1. ordered Zr0.5Ti0.5Te2 in No. 10, neutral tellurium on the titanium site, supercell size: 24 atoms, reference: pure elements: r2SCAN+D3(BJ)-ATM defect formation energy 3.3 eV
2. Sr3GeO in No. 74, neutral native germanium interstitial, supercell size: 30 atoms, reference: pure elements: MACE-MPA-0+D3(BJ) (machine-learned potential) defect formation energy 0.9 eV
3. NaAuPbSe2 in No. 2, neutral native selenium interstitial, supercell size: 30 atoms, reference: pure elements: DFT (r2SCAN) defect formation energy 1.0 eV
4. Na16Ba6N in No. 229, neutral barium on the sodium site (6-fold site), supercell size: 46 atoms, reference: pure elements: DFT (r2SCAN) defect formation energy 0.5 eV
5. Sr2Ir2GaSi in No. 99, neutral iridium vacancy, supercell size: 24 atoms, reference: pure elements: AM05 (remark: doubtful: it includes the strain energy of another functional's geometry) defect formation energy 1.8 eV
6. Sc5Al3 in No. 123, neutral scandium on the aluminum site (site 1 of 2), in the scandium-rich limit, using a cell of 32 atoms: DFT (r2SCAN) defect formation energy 0.3 eV
7. Mg2Pt5Cu in No. 139, neutral magnesium vacancy, supercell size: 32 atoms, reference: pure elements: DFT-LDA (remark: doubtful: it includes the strain energy of another functional's geometry) defect formation energy 4.0 eV
8. WRu2Pt in P4/mmm, neutral Ru-on-Pt antisite, 32-atom cell, from the pure elements: DFT (r2SCAN) defect formation energy 0.5 eV
9. W2V2S5Te3 in No. 6, neutral tungsten on the vanadium site (5-fold site), supercell size: 24 atoms, reference: pure elements: r2SCAN+D3(BJ) defect formation energy 0.4 eV
10. Y3TaPt12 in No. 123, neutral platinum vacancy (site 2 of 5), supercell size: 32 atoms, reference: pure elements: r2SCAN-L (remark: doubtful: it includes the strain energy of another functional's geometry) defect formation energy 1.6 eV
11. Ni3GeSe4 in No. 121, neutral nickel vacancy (site 2 of 2), supercell size: 32 atoms, reference: pure elements: mBEEF (remark: doubtful: it includes the strain energy of another functional's geometry) defect formation energy 0.3 eV
12. ordered Hf0.8Zr0.2S2 in No. 164, neutral sulfur vacancy (site 2 of 5), supercell size: 60 atoms, reference: pure elements: HSE06+D3(BJ) (remark: doubtful: it includes the strain energy of another functional's geometry) defect formation energy 5.0 eV
13. Mg5Zn in No. 123, neutral hydrogen at an interstitial site, in the zinc-rich limit, using a cell of 54 atoms: DFT (PBEsol) defect formation energy 0.0 eV
14. K3BiAs6Se12 in No. 147, neutral selenium vacancy (4-fold site), supercell size: 44 atoms, reference: pure elements: r2SCAN+D3(BJ)-ATM (remark: doubtful: it includes the strain energy of another functional's geometry) defect formation energy 1.4 eV
15. SrCa3Zn8 in P3m1, neutral H interstitial, 36-atom cell, from the pure elements: r2SCAN+SOC (remark: doubtful: it includes the strain energy of another functional's geometry) defect formation energy -0.1 eV
16. SrTcO3 in Imma, neutral Sr vacancy, 30-atom cell, from the pure elements: vdW-DF-cx (remark: doubtful: it includes the strain energy of another functional's geometry) defect formation energy 4.5 eV